First-principles data

[mBEEF] Mg3ZrIr4 (Im-3m), neutral Zr monovacancy, 32-atom cell, from the pure elements (remark: doubtful: it includes the strain energy of another functional's geometry): E_f = 6.36 eV
[HSE06+D3(BJ)] LaHCl2 (R3m), neutral Cl monovacancy (site 2 of 2), 28-atom cell, from the pure elements (remark: doubtful: it includes the strain energy of another functional's geometry): E_f = 4.68 eV
[GGA-PBEsol] CsHF (C2/m), neutral Cs monovacancy, 24-atom cell, from the pure elements: E_f = 4.25 eV
[HSE06 hybrid DFT] HfPd6Zn5 (Cmmm), neutral Zn-on-Pd antisite defect (next to 2 Hf, 4 Pd and 6 Zn), 36-atom cell, from the pure elements (remark: doubtful: it includes the strain energy of another functional's geometry): E_f = 1.86 eV